crystal & symmetry & case & functional & remark & result \\
\hline
InGaAl2P3As & Cm & - & r2SCAN & - & mean high-frequency relative permittivity 8.702; isotropically averaged refractive index n(λ → ∞) 2.950 \\
RbKH2Cl4 & I422 & - & PBEsol+D3(BJ) & - & mean high-frequency relative permittivity 2.541; isotropically averaged refractive index n(λ → ∞) 1.594; ne − no -0.129 \\
MgZn4SeTe4 & Imm2 & -1.2% uniaxial strain along [001] & PBEsol & doubtful & mean high-frequency relative permittivity 8.035; isotropically averaged refractive index n(λ → ∞) 2.835 \\
GaAl3Sb2As2 & Pmm2 & - & r2SCAN & doubtful & mean high-frequency relative permittivity 10.34; isotropically averaged refractive index n(λ → ∞) 3.215 \\
K2HfCl2I4 & C2/m & - & r2SCAN & - & mean high-frequency relative permittivity 3.494; isotropically averaged refractive index n(λ → ∞) 1.869 \\
Mg2CuGaSe4 & I-42m & +1.6% uniaxial strain along [110] & PBEsol & doubtful & mean high-frequency relative permittivity 7.369; isotropically averaged refractive index n(λ → ∞) 2.715 \\
LiIrTe2 & P6_3/mmc & - & r2SCAN & doubtful & mean high-frequency relative permittivity 13.86; isotropically averaged refractive index n(λ → ∞) 3.722 \\
Sb2SiO5 & Cmc2_1 & - & EV93 & - & mean high-frequency relative permittivity 4.548; isotropically averaged refractive index n(λ → ∞) 2.133 \\